A vacancy of Mg next to a vacancy of O in MgO (Fm-3m) (charge -1, spin 1/2, about C4v symmetry, nucleus: O with 6 Mg at 2.09 to 2.13 Å, 3.66 Å from the atom with the most spin, mean of 4 alike) was studied in hybrid DFT (HSE06), where its isotropic ¹⁷O HFCC equals -16.6 MHz, its ¹⁷O dipolar hyperfine coupling T (A∥ = a<sub>iso</sub> + 2T) equals -2.76 MHz, its oxygen-17 quadrupole coupling constant (QCC) equals -0.57 MHz, its η equals 0.80, its spin-up minus spin-down electron count in the atom's Voronoi cell equals 0.018 electrons and its l = 0 projected spin population in the atom's PAW sphere equals 0.002 electrons. Interstitial N in beta-Ga2O3 (C2/m) (charge 0, spin 1/2, about C1 symmetry, nucleus: O with 3 Ga at 1.83 to 1.94 Å, 2.88 Å from the atom with the most spin) was studied in hybrid DFT (HSE06), where its isotropic ¹⁷O HFCC equals -5.36 MHz, its ¹⁷O dipolar hyperfine coupling T (A∥ = a<sub>iso</sub> + 2T) equals -2.08 MHz, its oxygen-17 quadrupole coupling constant (QCC) equals 5.56 MHz, its η equals 0.38, its spin-up minus spin-down electron count in the atom's Voronoi cell equals 0.012 electrons and its l = 0 projected spin population in the atom's PAW sphere equals 0.001 electrons. Within PBEsol on HSE06 geometries, the N interstitial in corundum (aluminum oxide) (charge +2, spin 1/2, about C1 symmetry, nucleus: O with 4 Al at 1.87 to 1.93 Å, 2.28 Å from the atom with the most spin) (remark: a lower, rearranged state exists) is found to have an isotropic ¹⁷O HFCC of -8.67 MHz, a ¹⁷O dipolar hyperfine coupling T (A∥ = a<sub>iso</sub> + 2T) of -7.67 MHz and a spin-up minus spin-down electron count in the atom's Voronoi cell of 0.043 electrons. Within hybrid DFT (HSE06), a defect pair of a Zn-site vacancy and substitutional Al on the Zn site in InGaZnO<sub>4</sub> (IGZO) (P2/m) (Ga and Zn ordered in rows, charge 0, spin 1/2, about C1 symmetry, nucleus: O with 1 Ga at 1.90 Å and 1 Zn at 2.00 Å, with the most spin) (remark: this charge is never the stable one) is found to have an isotropic ¹⁷O HFCC of -46.1 MHz, a ¹⁷O dipolar hyperfine coupling T (A∥ = a<sub>iso</sub> + 2T) of -125 MHz, an oxygen-17 quadrupole coupling constant (QCC) of -13.5 MHz, a η of 0.37, a spin-up minus spin-down electron count in the atom's Voronoi cell of 0.837 electrons and a l = 0 projected spin population in the atom's PAW sphere of 0.012 electrons. Substitutional Fe on the Ti site in rutile titania (P4<sub>2</sub>/mnm) (charge +1, spin 3/2, about C2v symmetry, nucleus: O with 3 Ti at 1.88 to 2.20 Å, 4.34 Å from the atom with the most spin) was studied in DD-PBE0 on HSE06 geometries (remark: this charge is never the stable one; the ground state is unsure), where its isotropic ¹⁷O HFCC equals 0.25 MHz, its ¹⁷O dipolar hyperfine coupling T (A∥ = a<sub>iso</sub> + 2T) equals 0.29 MHz, its oxygen-17 quadrupole coupling constant (QCC) equals -2.17 MHz and its spin-up minus spin-down electron count in the atom's Voronoi cell equals -0.004 electrons. A defect pair of the H interstitial and substitutional Sn on the Si site in α-quartz silicon dioxide (charge 0, spin 1/2, about C1 symmetry, nucleus: O with 1 Si at 1.61 Å and 1 Sn at 1.95 Å, 1.95 Å from the atom with the most spin) was studied in r2SCAN on HSE06 geometries (remark: in a test radical the isotropic part was over 25% off the all-electron value), where its isotropic ¹⁷O HFCC equals -64.4 MHz and its ¹⁷O dipolar hyperfine coupling T (A∥ = a<sub>iso</sub> + 2T) equals -20.8 MHz. Within PBEsol on HSE06 geometries, a Si-on-Hf antisite in HfSiO<sub>4</sub> (hafnium orthosilicate) (I4<sub>1</sub>/amd) (charge -1, spin 1/2, about C1 symmetry, nucleus: O with 2 Si at 1.66 to 1.74 Å and 1 Hf at 2.29 Å, 1.74 Å from the atom with the most spin) is found to have an isotropic ¹⁷O HFCC of -66.1 MHz, a ¹⁷O dipolar hyperfine coupling T (A∥ = a<sub>iso</sub> + 2T) of -7.51 MHz, an oxygen-17 quadrupole coupling constant (QCC) of -4.67 MHz and a spin-up minus spin-down electron count in the atom's Voronoi cell of 0.049 electrons. Substitutional Cu on the Hf site in HfZrO<sub>4</sub> (HZO) (Pc) (polar orthorhombic phase, Hf and Zr in alternate (001) planes, charge -1, spin 1, about C1 symmetry, nucleus: O with 2 Zr at 2.07 to 2.17 Å and 1 Hf at 2.15 Å, 2.44 Å from the atom with the most spin) was studied in PBEsol on HSE06 geometries, where its isotropic ¹⁷O HFCC equals -6.44 MHz, its ¹⁷O dipolar hyperfine coupling T (A∥ = a<sub>iso</sub> + 2T) equals -5.12 MHz, its oxygen-17 quadrupole coupling constant (QCC) equals -1.62 MHz and its spin-up minus spin-down electron count in the atom's Voronoi cell equals 0.067 electrons. A defect pair of an O-site vacancy and substitutional Cu on the Zn site in wurtzite zinc(II) oxide (P6<sub>3</sub>mc) (charge +2, spin 1/2, about Cs symmetry, nucleus: O with 1 Cu at 1.85 Å and 3 Zn at 1.97 to 2.02 Å, 1.85 Å from the atom with the most spin, mean of 2 alike) was studied in DD-PBE0 on HSE06 geometries, where its isotropic ¹⁷O HFCC equals -13.7 MHz, its ¹⁷O dipolar hyperfine coupling T (A∥ = a<sub>iso</sub> + 2T) equals -13.0 MHz, its oxygen-17 quadrupole coupling constant (QCC) equals -1.18 MHz and its spin-up minus spin-down electron count in the atom's Voronoi cell equals 0.071 electrons. Within r2SCAN on HSE06 geometries, a defect pair of an O-site vacancy and substitutional In on the Hf site in m-hafnia (charge +2, spin 1/2, on the O site with 3 Hf at a mean 2.08 Å, about C1 symmetry, nucleus: O with 2 Hf at 2.03 to 2.16 Å and 1 In at 2.12 Å, 2.67 Å from the atom with the most spin) (remark: in a test radical the isotropic part was over 25% off the all-electron value) is found to have an isotropic ¹⁷O HFCC of -14.9 MHz and a ¹⁷O dipolar hyperfine coupling T (A∥ = a<sub>iso</sub> + 2T) of -14.4 MHz. Within DD-PBE0 on HSE06 geometries, a Ge-site vacancy in rutile germania (P4<sub>2</sub>/mnm) (charge -1, spin 1/2, about Cs symmetry, nucleus: O with 1 O at 1.33 Å and 2 Ge at 1.93 to 2.03 Å, 1.33 Å from the atom with the most spin) (remark: the state is in doubt) is found to have an isotropic ¹⁷O HFCC of -18.9 MHz, a ¹⁷O dipolar hyperfine coupling T (A∥ = a<sub>iso</sub> + 2T) of -30.4 MHz, an oxygen-17 quadrupole coupling constant (QCC) of -12.7 MHz and a spin-up minus spin-down electron count in the atom's Voronoi cell of 0.152 electrons. Cu on Zr's site in monoclinic ZrO2 (P21/c) (charge -2, spin 1/2, about C1 symmetry, nucleus: O with 1 Cu at 1.96 Å and 3 Zr at 2.13 to 2.25 Å, 1.96 Å from the atom with the most spin) was studied in r2SCAN on HSE06 geometries (remark: in a test radical the isotropic part was over 25% off the all-electron value), where its isotropic ¹⁷O HFCC equals -36.5 MHz and its ¹⁷O dipolar hyperfine coupling T (A∥ = a<sub>iso</sub> + 2T) equals -10.5 MHz.